| Formula | Symmetry | Method | Result |
|---|---|---|---|
| C16H28N6O16U2 | P-1 | r2SCAN+rVV10 | number of electrons in occupied 5f states per U atom 2.6; occupied U 5f band center relative to the valence band maximum -2.10 eV; number of electrons in occupied 2p states per C atom 2.7; occupied C 2p band center relative to the valence band maximum -4.92 eV; number of electrons in occupied 2p states per O atom 4.4; occupied O 2p band center relative to the valence band maximum -3.43 eV |
| Na3Ag(NO3)4 | R32 | r2SCAN meta-GGA | number of electrons in occupied 4d states per Ag atom 9.9; occupied Ag 4d band center relative to the valence band maximum -1.05 eV; number of electrons in occupied 2p states per N atom 1.8; occupied N 2p band center relative to the valence band maximum -8.31 eV; number of electrons in occupied 2p states per O atom 4.5; occupied O 2p band center relative to the valence band maximum -3.69 eV |
| Co5V3 | Cmmm, no. 65 | r2SCAN meta-GGA | number of electrons in occupied 3d states per V atom 4.0; V 3d-band center vs. EF (occupied states) -2.13 eV; number of electrons in occupied 3d states per Co atom 7.7; Co 3d-band center vs. EF (occupied states) -2.80 eV |
| Sc2Pd12Ge7 | P-6 | r2SCAN meta-GGA | number of electrons in occupied 4p states per Ge atom 2.9; Ge 4p-band center vs. EF (occupied states) -4.06 eV |
| NpCsBr6 | R-3m, no. 166 | r2SCAN+U | number of electrons in occupied 5p states per Cs atom 6.0; occupied Cs 5p band center relative to the valence band maximum -6.90 eV; number of electrons in occupied 6d states per Np atom 2.4; number of electrons in occupied 5f states per Np atom 3.8; occupied Np 5f band center relative to the valence band maximum -1.40 eV; number of electrons in occupied 4p states per Br atom 5.2 |
| CrKGeS3 | P21/m, no. 11 | r2SCAN meta-GGA | number of electrons in occupied 4p states per Ge atom 2.2; number of electrons in occupied 3p states per S atom 4.7; occupied S 3p band center relative to the valence band maximum -3.46 eV |
| AcYCs2S4 | P2/m, no. 10 | r2SCAN+rVV10 | number of electrons in occupied 5p states per Cs atom 5.9; occupied Cs 5p band center relative to the valence band maximum -7.75 eV; number of electrons in occupied 4d states per Y atom 1.6; number of electrons in occupied 6d states per Ac atom 1.8; number of electrons in occupied 5f states per Ac atom 0.5; occupied Ac 5f band center relative to the valence band maximum -2.15 eV |
| GaLa5Se8 | I-4, no. 82 | r2SCAN+rVV10 | number of electrons in occupied 4p states per Se atom 4.6; occupied Se 4p band center relative to the valence band maximum -2.45 eV |
| Hf5Ge3P | P63/mcm, no. 193 | r2SCAN meta-GGA | number of electrons in occupied 3p states per P atom 3.6; P 3p-band center vs. EF (occupied states) -4.48 eV |
| Ag2MgY2 | P4/mbm, no. 127 | r2SCAN meta-GGA | number of electrons in occupied 4d states per Y atom 2.3; Y 4d-band center vs. EF (occupied states) -1.68 eV; number of electrons in occupied 4d states per Ag atom 9.7; Ag 4d-band center vs. EF (occupied states) -5.43 eV |
| CuNiLaCa | Amm2, no. 38 | r2SCAN meta-GGA | number of electrons in occupied 5d states per La atom 2.5; La 5d-band center vs. EF (occupied states) -1.92 eV; number of electrons in occupied 4f states per La atom 0.2; La 4f-band center vs. EF (occupied states) -1.48 eV; number of electrons in occupied 3d states per Ni atom 9.0; Ni 3d-band center vs. EF (occupied states) -1.67 eV |
| LaIr2Sn2 | P4/nmm | r2SCAN meta-GGA | number of electrons in occupied 5s states per Sn atom 1.3; Sn 5s-band center vs. EF (occupied states) -8.07 eV; number of electrons in occupied 5p states per Sn atom 2.6; Sn 5p-band center vs. EF (occupied states) -3.49 eV |
| Ba(NH3)(BH4)2 | Pnma | r2SCAN meta-GGA | number of electrons in occupied 5p states per Ba atom 6.0; occupied Ba 5p band center relative to the valence band maximum -10.35 eV; number of electrons in occupied 2p states per B atom 2.9; occupied B 2p band center relative to the valence band maximum -1.04 eV; number of electrons in occupied 2p states per N atom 4.4; occupied N 2p band center relative to the valence band maximum -3.23 eV |
| SnAl4O7 | Pmn21, no. 31 | r2SCAN meta-GGA | number of electrons in occupied 2p states per O atom 5.2; occupied O 2p band center relative to the valence band maximum -3.25 eV |
| AgPt3Ba2Ge4 | P-4m2, no. 115 | r2SCAN meta-GGA | number of electrons in occupied 5p states per Ba atom 6.0; Ba 5p-band center vs. EF (occupied states) -13.12 eV; number of electrons in occupied 5d states per Pt atom 9.0; Pt 5d-band center vs. EF (occupied states) -3.42 eV; number of electrons in occupied 4d states per Ag atom 9.8; Ag 4d-band center vs. EF (occupied states) -5.28 eV |
| C3H6KNO5 | P21/c, no. 14 | r2SCAN+rVV10 | number of electrons in occupied 2p states per N atom 3.5; occupied N 2p band center relative to the valence band maximum -5.46 eV; number of electrons in occupied 1s states per H atom 0.5; occupied H 1s band center relative to the valence band maximum -6.15 eV |